Calculated properties

[r2SCAN molecular dynamics] clean W(100), one impact of a neutral 8 eV He atom, incident along the normal, on a line that passes 1.65 Å from W at the top and 1.80 Å from W at the top, slab at 0 K, depths below the host's highest atom, negative above it (remark: one trajectory, not a mean): gain in potential energy (at 22.4 fs) = 7.49 eV, gain in potential energy (at 28.7 fs) = 3.51 eV, gain in potential energy (at 33 fs) = 1.66 eV, gain in potential energy (at 36.7 fs) = 0.81 eV, gain in potential energy (at 43.8 fs) = 0.35 eV, gain in potential energy (at 47.3 fs) = 0.35 eV
[r2SCAN molecular dynamics] pristine Si(100) in the p(2×2) buckled-dimer reconstruction after an uptake of 13.5 Cl atoms nm⁻², recoil ejection of Cl from the surface, kick along the outward normal to the Cl atom, which has 1 Cl-Si bond to the surface and is outermost, 1.18 nm² cell at 0 K, one trajectory after a recoil of 5.748 eV: gain in potential energy (at 9.63 fs) = 1.01 eV, gain in potential energy (at 21.14 fs) = 2.30 eV, gain in potential energy (at 35.3 fs) = 3.32 eV, gain in potential energy (at 50.11 fs) = 4.01 eV, gain in potential energy (at 72.48 fs) = 4.48 eV, gain in potential energy (at 104.28 fs) = 4.49 eV
[r2SCAN molecular dynamics] Si₀.₅Ge₀.₅(100)(2×1) with one H at each end of every dimer, after taking up 4.9 × 10¹⁴ HCl/cm², recoil ejection of Cl from the surface, kick along the outward normal to the Cl atom, which has 1 Cl-Si bond to the surface and is outermost, 1.22 nm² cell at 0 K, one trajectory after a recoil of 4.294 eV: gain in potential energy (at 10.64 fs) = 0.54 eV, gain in potential energy (at 23.37 fs) = 1.37 eV, gain in potential energy (at 38.77 fs) = 2.01 eV, gain in potential energy (at 80.57 fs) = 2.70 eV, gain in potential energy (at 131.17 fs) = 3.13 eV
[r2SCAN molecular dynamics] pristine (1̄11) facet of m-HfO₂, one impact of a neutral 5 eV O atom, incident along the normal, on a line that passes 0.80 Å from O 1.2 Å below the top and 1.59 Å from Hf 1.2 Å below the top, slab at 0 K, depths below the host's highest atom, negative above it (remark: the total energy wasn't well conserved; one trajectory, not a mean): gain in potential energy (at 1.2 fs) = -0.08 eV, gain in potential energy (at 9.2 fs) = -0.20 eV, gain in potential energy (at 17.1 fs) = -0.42 eV, gain in potential energy (at 24.8 fs) = -0.54 eV, gain in potential energy (at 32.8 fs) = -0.34 eV, gain in potential energy (at 40.7 fs) = 2.69 eV
[r2SCAN molecular dynamics] graphite cut parallel to the (0001) plane, one impact of a neutral 30 eV Ar atom, incident along the normal, on a line that passes 0.08 Å from C at the top and 1.36 Å from C at the top, slab at 0 K, depths below the host's highest atom, negative above it (remark: one trajectory, not a mean): gain in potential energy (at 69 fs) = 15.58 eV, gain in potential energy (at 82.2 fs) = 11.67 eV, gain in potential energy (at 93.3 fs) = 11.16 eV, gain in potential energy (at 135.7 fs) = 12.16 eV
[r2SCAN molecular dynamics] rearranged form of bare β-Si3N4(0001), recoil ejection of N from the surface, kick along the outward normal to the N atom, which has 3 N-Si bonds to the surface and lies 0.46 Å below the highest atom, 1.50 nm² cell at 0 K, one trajectory after a recoil of 11.79 eV: gain in potential energy (at 4.33 fs) = 1.79 eV, gain in potential energy (at 9.3 fs) = 4.95 eV, gain in potential energy (at 14.44 fs) = 6.95 eV, gain in potential energy (at 22.12 fs) = 8.06 eV, gain in potential energy (at 33.04 fs) = 8.99 eV, gain in potential energy (at 48.13 fs) = 9.69 eV